First-principles data

Formula & Symmetry & Functional & Result \\
\hline
Fe(PO4)F & No. 15 & r2SCAN+U & density of states at the Fermi level 0.25 per eV per atom \\
Sb4(P2Se6)3 & No. 14 & r2SCAN+rVV10 & number of electrons in occupied 5s states per Sb atom 1.9; mean energy of the filled antimony 5s states measured from the valence band edge -8.12 eV; number of electrons in occupied 5p states per Sb atom 2.4; number of electrons in occupied 3p states per P atom 3.0; number of electrons in occupied 4p states per Se atom 4.4; mean energy of the filled selenium 4p states measured from the valence band edge -2.31 eV \\
Ba2Cu2USe5 & No. 12 & r2SCAN+rVV10 & modulus of rigidity 27.4 GPa; tensile modulus 69.6 GPa; transverse contraction ratio 0.27; ρ_calc 6.66 g/cc; incompressibility K 50.7 GPa; universal anisotropy factor AU 0.49 \\
YFe2Co9 & No. 127 & r²SCAN & ρλ along the worst axis 14.7 ×10⁻¹⁶ Ω m²; degree of transport spin polarisation 80 % \\